DFT results

PBE run on MnSbO4 (space group I41md) finished: maximum on-site magnetic moment = 3.21 Bohr magnetons, magnetization = 0.67 T, absolute spin polarisation at the Fermi level = 46 %, magnetic energy difference ΔE = E_other − EFM (lowest-energy other order) = 19 meV per magnetic atom
r²SCAN run on GaMoO3 (space group R-3) finished: V/N = 10.5 Å3/atom
PBE run on NaB2F7 (space group C2/c) finished: heat of formation = -2.89 eV/atom
HSE06 run on Be2BrCl3 (space group Pc) finished: V/N = 22.9 Å3/atom
PBE run on Sm2CrN3 (space group Immm) (remark: 4f moments left out) finished: maximum on-site magnetic moment = 1.53 Bohr magnetons, magnetization = 0.00 T, absolute spin polarisation at the Fermi level = 0.0 %, magnetic energy difference ΔE = E_other − EFM (lowest-energy other order) = -37 meV per magnetic atom
r2SCAN+U+rVV10 run on K2CrCl4 (space group Cmce) finished: heat of formation = -1.87 eV/atom; vs experiment: K2CrCl4 (phase not stated): formation enthalpy -303.6 kcal/mol
PBE run on Mn4Fe7Ge4 (space group P-43m) finished: net spin moment = 0.00 μ_B/atom
r²SCAN run on Cs2Au2ICl5 (space group Pmm2) finished: net spin moment = 0.00 μ_B/atom